Computed values

| crystal | space group | case | theory | result |
|---|---|---|---|---|
| Ni6Ag2SnPb11 | No. 6 | - | HSE | density of states within about 0.4 eV of the Fermi level 0.391 states/eV per atom |
| TiNi2ZnAl4 | No. 139 | Ta replacing Ti, 1 in 4 | r²SCAN | density of states within about 0.4 eV of the Fermi level 0.367 states/eV per atom |
| MoReS3Se | No. 8 | neutral S vacancy (site 3 of 6), 24-atom cell | rVV10 | density of states within about 0.4 eV of the Fermi level 0.406 states/eV per atom |
| L11-ordered AuCu | - | Pt replacing Au, 1 in 16 | optPBE-vdW | density of states within about 0.4 eV of the Fermi level 0.306 states/eV per atom |
| PtCu3 | No. 221 | Sn replacing Pt, 1 in 8 | optB86b-vdW | density of states within about 0.4 eV of the Fermi level 0.300 states/eV per atom |
| Ba2MoCrO6 | No. 225 | Nb replacing Mo, 1 in 4 | GGA-PBEsol | density of states within about 0.4 eV of the Fermi level 0.212 states/eV per atom; spin polarisation near the Fermi level -69.87 %; net spin moment of the cell 9 μB; largest spin moment on one atom 2.138 μB |
| Hf2PdAu3 | No. 99 | Zr replacing Hf (next to 9 Au and 1 Pd), 1 in 8 | HISS | density of states within about 0.4 eV of the Fermi level 0.182 states/eV per atom |
| Y5Rh2Sn | Fmmm | - | HSE | density of states within about 0.4 eV of the Fermi level 0.746 states/eV per atom |